First-principles data

We ran PBEsol+D3(BJ) on rhombohedral Hg2Cd2S2TeSe in R3m, rhombohedral (2 + 2 superlattice) (remark: doubtful: it includes the strain energy of another functional's geometry) and found that its energy of formation is -0.3 eV per atom.

When tetragonal Sr2Ag4ZnGe3 in P-4m2, tetragonal is calculated with vdW-DF3-opt1 (remark: doubtful: it includes the strain energy of another functional's geometry), the energy of formation is -0.3 eV per atom.

We ran PET-OMAD-S+D3(BJ) (machine-learned potential) on SiGeS4 in P-3m1 (2 + 2 superlattice) and found that its energy of formation is -0.6 eV per atom.

When orthorhombic Sc6AsPS4 in Pmmm, orthorhombic (1 + 1 superlattice) is calculated with BEEF-vdW (remark: doubtful: it includes the strain energy of another functional's geometry), the energy of formation is -1.8 eV per atom.

When orthorhombic SrCaPb in Pnma, orthorhombic is calculated with r²SCAN, the energy of formation is -0.8 eV per atom.

When rhombohedral Hf3Ti3Te4Se2 in R32, rhombohedral (1 + 1 superlattice) is calculated with mBEEF (remark: doubtful: it includes the strain energy of another functional's geometry), the energy of formation is -0.8 eV per atom.

When tetragonal CaPd2GeSi in I4mm, tetragonal is calculated with AM05 (remark: doubtful: it includes the strain energy of another functional's geometry), the energy of formation is -0.8 eV per atom.

When tetragonal CrCoCuIn in P4/mmm, tetragonal (2 + 2 superlattice) is calculated with PET-OMat-S (machine-learned potential), the energy of formation is 0.2 eV per atom.

When monoclinic KTiO3 in C2/m, monoclinic is calculated with r²SCAN, the energy of formation is -2.5 eV per atom.

We ran rMS-RPBEl on cubic Mo3Rh in Pm-3n, cubic and found that its energy of formation is 0.0 eV per atom.

When monoclinic K2NbCl2Br4 in C2/m, monoclinic is calculated with SevenNet-0 (machine-learned potential), the energy of formation is -1.5 eV per atom.

We ran PBEsol on tetragonal MnNi2Pd2Cu3 in P4/mmm, tetragonal (2 + 2 superlattice) (remark: not the ground state) and found that its energy of formation is 0.0 eV per atom.

We ran PET-OMat-S (machine-learned potential) on tetragonal LaAg2AlIn in P4/mmm, tetragonal (2 + 2 superlattice) and found that its energy of formation is -0.3 eV per atom.

We ran LDA on rhombohedral CdSbP in R3m, rhombohedral and found that its energy of formation is 0.2 eV per atom.

When tetragonal ZrGaSn2 in I4/mmm, tetragonal is calculated with r²SCAN, the energy of formation is -0.2 eV per atom.

When trigonal Ba2AlGaSn2H2 in P3m1, trigonal (1 + 1 superlattice) is calculated with r2SCAN+D3(BJ) (remark: doubtful: it includes the strain energy of another functional's geometry), the energy of formation is -0.6 eV per atom.

When MnCoSi in Pnma is calculated with optPBE-vdW (remark: doubtful: it includes the strain energy of another functional's geometry), the energy of formation is -0.4 eV per atom.

When Sc4Au2TlCd in P4/mmm (2 + 2 superlattice) is calculated with HSE06, the energy of formation is -0.6 eV per atom.

When monoclinic Ni4CuAgPb2 in P2_1/m, monoclinic (2 + 2 superlattice) is calculated with r²SCAN, the energy of formation is 0.2 eV per atom.

We ran RPA@r2SCAN on cubic ZrTiIr6 in Fm-3m, cubic (1 + 1 superlattice) and found that its energy of formation is -0.8 eV per atom.

When orthorhombic LaAuInGa2 in Imm2, orthorhombic is calculated with optPBE-vdW (remark: doubtful: it includes the strain energy of another functional's geometry), the energy of formation is -0.6 eV per atom.

When Ca2Cu3Ga in R-3m is calculated with HSE06 (remark: doubtful: it includes the strain energy of another functional's geometry), the energy of formation is -0.2 eV per atom.

We ran MACE-MPA-0 (machine-learned potential) on Sr2H2O2ClBr in P3m1 and found that its energy of formation is -2.2 eV per atom.

When orthorhombic Sn2Sb2O4ICl in Amm2, orthorhombic is calculated with LDA (remark: doubtful: it includes the strain energy of another functional's geometry), the energy of formation is -1.3 eV per atom.